Computed values

Task: estimate the r2SCAN result for Ru3Cu2Ag (P3m1) (on the lattice of Ru3Ir2Ag).
Answer: density of states within about 0.2 eV of the Fermi level 0.864 states/eV per atom, spin polarisation near the Fermi level -8.14 %, largest spin moment on one atom 1.175 μB, Drude plasma energy (mean over directions) 5.964 eV, Drude plasma energy (in the basal plane) 6.637 eV and Drude plasma energy (along c) 4.313 eV

Q: What does r2SCAN give for AlB<sub>2</sub>N<sub>3</sub> (I-4m2) (+1% biaxial strain in the (001) plane, other dimensions held)?
A: The mean distance to the nearest neighbour is 1.660 Å, the shortest distance from B to its first shell of neighbours is 1.625 Å and the longest distance from B to its first shell of neighbours is 1.632 Å.